First-principles data

compound & system & method & remark & result \\
\hline
SiI2N(CH3)2_ads → SiIN(CH3)2_ads + I_ads on silicon-terminated tetragonal MoSi2(112) & - & harmonic transition-state theory on RPBE//rev-vdW-DF2 & the saddle has no imaginary mode on a rigid slab & log10 of the forward rate constant in s⁻¹ (200 °C) 12.0; log10 of the forward rate constant in s⁻¹ (300 °C) 12.1; log10 of the forward rate constant in s⁻¹ (400 °C) 12.1; log10 of the backward rate constant in s⁻¹ (300 °C, per site at unit coverages) 7.4 \\
CH3CH2CH3* dissociation to CH3CH2CH2* + H* on Ni-terminated δ-Ni2Si(100) (cell axes ordered b < a < c) & - & harmonic transition-state theory on RPBE//rev-vdW-DF2 & the reactant is unbound in this method, so this means little & log10 of the forward rate constant in s⁻¹ (200 °C) 4.1; log10 of the forward rate constant in s⁻¹ (300 °C) 5.6; log10 of the forward rate constant in s⁻¹ (400 °C) 6.6 \\
the reaction CH3C(C)CHC(C)CH2* → CH3C(C)CHC(C)CH* + H* on Ru(0001) & - & harmonic transition-state theory on RPBE//rev-vdW-DF2 & - & log10 of the forward rate constant in s⁻¹ (200 °C) 5.9; log10 of the forward rate constant in s⁻¹ (300 °C) 7.2; log10 of the forward rate constant in s⁻¹ (400 °C) 8.1; log10 of the backward rate constant in s⁻¹ (300 °C, per site at unit coverages) 8.6 \\
Si2Cl6(ads) → SiCl2SiCl3(ads) + Cl(ads) on CoSi2(111) (Si termination, Co precoverage 2.7 nm⁻²) & 1.12 nm² of surface per periodic cell & harmonic transition-state theory on optB88-vdW//rev-vdW-DF2 & the same calculation in rev-vdW-DF2 missed its lab check on clean surfaces' barriers; DFT didn't follow the whole path; the saddle is mainly another motion than the bond's breaking & log10 of the forward rate constant in s⁻¹ (200 °C) 11.6; log10 of the forward rate constant in s⁻¹ (300 °C) 11.7; log10 of the forward rate constant in s⁻¹ (400 °C) 11.8; log10 of the reaction probability per collision from the gas (300 °C) 0.0 \\
reaction Ta(N(CH3)2)(NH2)* → Ta(N(CH3)2)* + NH2* on N-terminated ε-TaN(10-11) & - & harmonic transition-state theory on optB88-vdW//rev-vdW-DF2 & the same calculation in rev-vdW-DF2 missed its lab check on barriers & log10 of the forward rate constant in s⁻¹ (200 °C) 4.6; log10 of the forward rate constant in s⁻¹ (300 °C) 6.1; log10 of the forward rate constant in s⁻¹ (400 °C) 7.1; log10 of the backward rate constant in s⁻¹ (300 °C, per site at unit coverages) 4.9 \\
the reaction SiH2F2* → SiH2F* + F* on Ru/Si-terminated CsCl-type RuSi(110) & - & harmonic transition-state theory on rev-vdW-DF2 & this method missed its lab check on barriers; it probably has a faster way to split & log10 of the forward rate constant in s⁻¹ (200 °C) 0.4; log10 of the forward rate constant in s⁻¹ (300 °C) 2.6; log10 of the forward rate constant in s⁻¹ (400 °C) 4.1; log10 of the backward rate constant in s⁻¹ (300 °C, per site at unit coverages) 8.8; log10 of the reaction probability per collision from the gas (300 °C) -0.5 \\
SiBr3* → SiBr2* + Br* on Si-terminated TiSi(210) (b < c < a) & - & harmonic transition-state theory on optB88-vdW//rev-vdW-DF2 & the same calculation in rev-vdW-DF2 missed its lab check on barriers & log10 of the forward rate constant in s⁻¹ (200 °C) 12.0; log10 of the forward rate constant in s⁻¹ (300 °C) 12.1; log10 of the forward rate constant in s⁻¹ (400 °C) 12.2; log10 of the backward rate constant in s⁻¹ (300 °C, per site at unit coverages) 9.7 \\
the reaction Al(CH3)3Cl* + Cu* → Al(CH3)2Cl* + Cu(CH3)* on Al-terminated θ-CuAl2(001) & - & harmonic transition-state theory on r2SCAN+rVV10//rev-vdW-DF2 & the same calculation in rev-vdW-DF2 missed its lab check on barriers; the surface itself rearranges; the saddle is only one stage's, and another may be higher; DFT didn't follow the whole path & log10 of the forward rate constant in s⁻¹ (200 °C, per site at unit coverages) 9.4; log10 of the forward rate constant in s⁻¹ (300 °C, per site at unit coverages) 10.0; log10 of the forward rate constant in s⁻¹ (400 °C, per site at unit coverages) 10.5 \\
SiI2CH2CHCH2* → SiICH2CHCH2* + I* on Ni/Si-terminated NiSi(111) & - & harmonic transition-state theory on rev-vdW-DF2 & this method missed its lab check on barriers & log10 of the forward rate constant in s⁻¹ (200 °C) 11.8; log10 of the forward rate constant in s⁻¹ (300 °C) 12.0; log10 of the forward rate constant in s⁻¹ (400 °C) 12.1 \\
dissociation of adsorbed SiI3 into SiI2* and I* on Si-terminated C54 TiSi2(111) & - & harmonic transition-state theory on RPBE//rev-vdW-DF2 & - & log10 of the forward rate constant in s⁻¹ (200 °C) 12.1; log10 of the forward rate constant in s⁻¹ (300 °C) 12.2; log10 of the forward rate constant in s⁻¹ (400 °C) 12.2; log10 of the backward rate constant in s⁻¹ (300 °C, per site at unit coverages) 9.8 \\
reaction AlH(CH3)2Br* + TiBr3* → Al(CH3)2Br* + TiHBr3* on the Al-terminated Al3Ti(110) surface & - & harmonic transition-state theory on r2SCAN+rVV10//rev-vdW-DF2 & the same calculation in rev-vdW-DF2 missed its lab check on barriers; may include the slab's own magnetism; the program warned about an electronic state; the path may rise further; only an estimate, as no saddle converged; further bonds break past the saddle & log10 of the forward rate constant in s⁻¹ (200 °C, per site at unit coverages) 5.5; log10 of the forward rate constant in s⁻¹ (300 °C, per site at unit coverages) 6.8; log10 of the forward rate constant in s⁻¹ (400 °C, per site at unit coverages) 7.7 \\
dissociation of adsorbed NHNH into adsorbed NHN and H on Ir(111) & - & harmonic transition-state theory on RPBE//rev-vdW-DF2 & - & log10 of the forward rate constant in s⁻¹ (200 °C) 5.2; log10 of the forward rate constant in s⁻¹ (300 °C) 6.6; log10 of the forward rate constant in s⁻¹ (400 °C) 7.5; log10 of the backward rate constant in s⁻¹ (300 °C, per site at unit coverages) 4.3; log10 of the reaction probability per collision from the gas (300 °C) -0.3 \\